Within PBEsol, a two-dimensional (2D) nanosheet of 1T-HfS2 (P-3m1) (3 layers) is found to have a VBM depth below vacuum of 6.3 eV.

Within PBEsol, the (100) surface of Sr2MgB2O6 (C2/m) (11.8 Å film) is found to have a VBM depth below vacuum of 4.5 eV.

Within PBEsol, a tetragonal ordered Hf0.5Ti0.5O2(100) slab (P-42_1m) (4.8 Å film) is found to have a VBM depth below vacuum of 7.8 eV.

Within LAK, a two-dimensional (2D) nanosheet of rhombohedral BiSbSeTe2 (R3m) (1 layer) (remark: doubtful) is found to have a VBM depth below vacuum of 5.2 eV.

a monoclinic AsGaInP(010) slab (Cm) (4.1 Å film) was studied in HSE06@PBE, where its VBM depth below vacuum equals 5.9 eV.

Within r2SCAN, a rocksalt AsLa(001) slab (9.2 Å film) is found to have a VBM depth below vacuum of 3.8 eV.

Within PBE, a tetragonal AgIO4(110) slab (I-42m) (11.1 Å film) is found to have a VBM depth below vacuum of 6.9 eV.

a rhombohedral F4KLu(11-20) slab (R-3m) (5.9 Å film) was studied in PBEsol (remark: doubtful), where its VBM depth below vacuum equals 7.7 eV.

Within PBE, a two-dimensional (2D) nanosheet of ordered PtSe0.5S1.5 (remark: doubtful) is found to have a VBM depth below vacuum of 6.3 eV.

Within HSE06, a two-dimensional (2D) nanosheet of Ge4H (with Br for the outermost H) is found to have a VBM depth below vacuum of 5.8 eV.

The (11-20) surface of Si2CGe (P3m1) (3.4 Å film) was studied in LDA, where its VBM depth below vacuum equals 5.1 eV.

Within PW91, the (001) surface of rock-salt AgCl (Fm-3m) (16.3 Å film) is found to have a VBM depth below vacuum of 5.5 eV. In the lab, AgCl (Fm-3m) shows an ionisation energy of 6 eV (photoemission threshold).

a monoclinic MgS3SeZn3(010) slab (Cm) (7.8 Å film) was studied in PBEsol, where its VBM depth below vacuum equals 6.2 eV.

Within r2SCAN, the (11-20) surface of AlBAs2 (R3m) (9.2 Å film) is found to have a VBM depth below vacuum of 5.1 eV.

a 3C-CSi(110) slab (F-43m) (6.2 Å film, hydrogen-capped) was studied in HSE06@PBE, where its VBM depth below vacuum equals 5.8 eV.

Within HSE06@PBE, the (001) surface of rock-salt PbTe (Fm-3m) (13.1 Å film) is found to have a VBM depth below vacuum of 4.9 eV. In experiments on PbTe (Fm-3m), the ionisation energy is 5 eV (photoemission threshold).

a tetragonal GeO4Ti(001) slab (P-42_1m) (5.9 Å film) was studied in r2SCAN, where its VBM depth below vacuum equals 8.3 eV.

a monoclinic PbS2Sn(100) slab (C2/m) (20.6 Å film) was studied in r2SCAN+rVV10, where its VBM depth below vacuum equals 4.3 eV.

a tetragonal Bi2O2Te(101) slab (I4/mmm) (11.3 Å film) was studied in PBE+D3(BJ), where its VBM depth below vacuum equals 4.1 eV.

a tetragonal HgK2O2(100) slab (I4/mmm) (3.9 Å film) was studied in PBE+D3(BJ), where its VBM depth below vacuum equals 2.7 eV.

a trigonal K2PPb2Sb(11-20) slab (P3m1) (4.4 Å film) was studied in PBE, where its VBM depth below vacuum equals 3.5 eV.

a tetragonal Cl3HRb4(110) slab (P4/mmm) (6.5 Å film) was studied in PBEsol, where its VBM depth below vacuum equals 4.0 eV.

an orthorhombic Ge2N2O(010) slab (Cmc2_1) (5.8 Å film) was studied in PBEsol, where its VBM depth below vacuum equals 6.4 eV.

Within LDA, a chalcopyrite CuInTe2(110) slab (6.5 Å film) is found to have a VBM depth below vacuum of 5.0 eV.